Calculated properties

Calculations on a (010)-oriented VCsO3 surface (space group Pbcm) (6.1 Å film) with PET-OMat-S+D3(BJ) (machine-learned potential) yield a surface energy σ of 0.24 J/m². Calculations on the (100) surface of PdTe5 (space group P2/m) (20.3 Å film) with HSE06 (remark: doubtful: it includes the strain energy of another functional's geometry) yield a surface energy σ of 0.27 J/m². Calculations on a (11-20)-oriented CrAgTe2 surface (space group R-3m) (5.9 Å film) with LDA (remark: doubtful: it includes the strain energy of another functional's geometry) yield a surface energy σ of 0.55 J/m². With r2SCAN+D3(BJ)-ATM+SOC, we obtain for a (100)-oriented Ga2InP3 surface (space group C2) (5.9 Å film) (remark: doubtful: it includes the strain energy of another functional's geometry) a surface energy σ of 0.99 J/m². Calculations on a (11-20)-oriented Cu3AgNi surface (space group R3m) (3.9 Å film) with PET-OMat-S (machine-learned potential) yield a surface energy σ of 1.48 J/m². Calculations on the (010) surface of CsBC2F8 (space group P21/m) (7.5 Å film) with r²SCAN yield a surface energy σ of 0.09 J/m². With MS1, we obtain for a (001)-oriented NiPd4 surface (space group I4/mmm) (9.3 Å film) (remark: doubtful: it includes the strain energy of another functional's geometry) a surface energy σ of 1.70 J/m². Calculations on a (100)-oriented ZnCd2SeTe2 surface (space group I-4m2) (4.4 Å film) with optB88-vdW yield a surface energy σ of 0.32 J/m². Calculations on a (100)-oriented Sn5SSe4 surface (space group C2/m) (18.1 Å film) with LDA (remark: doubtful: it includes the strain energy of another functional's geometry) yield a surface energy σ of 0.47 J/m². Calculations on a (110)-oriented La2MgO4 surface (space group Cmce) (10.0 Å film) with PET-OMat-S (machine-learned potential) yield a surface energy σ of 1.10 J/m². With r²SCAN, we obtain for a (11-20)-oriented PtMnBaO6 surface (space group P312) (7.7 Å film) a surface energy σ of 0.98 J/m². With r2SCAN+SOC, we obtain for a (110)-oriented RhCaP surface (space group I41md) (10.2 Å film) (remark: doubtful: it includes the strain energy of another functional's geometry) a surface energy σ of 1.12 J/m².